DFT results

We ran RPBE at r2SCAN's lattice on the aluminum-germanium pair (Al_La–Ge_La) in A-lanthanum(III) oxide (charge state -3, 4-fold coordinated O site, C1 symmetry) and found that its mean distance from Al to 4 O neighbours (for the defect's Al) is 1.800 Å.